Simulation summary

When a surface Ru atom (bonded to 3 H and 9 Ru, and to Al of the adsorbate; 0.1 Å above the adsorbate-free surface's top heavy atom) beside intact adsorbed Al(NMe2)3 on (0001) surface of ruthenium with every fcc hollow occupied by one hydrogen atom (adsorbate coverage of 0.99 per nm²) is calculated with RPBE ΔSCF on r2SCAN+rVV10 geometries (remark: its lab check passed, but had no case like this; a bond of the surface opens), the Ru 3d5/2 core-level binding energy (CLBE, Fermi-level reference, aligned to one measured peak) is 279.87 eV and the Ru 3d5/2 relative binding energy (substrate line set to zero) is -0.13 eV.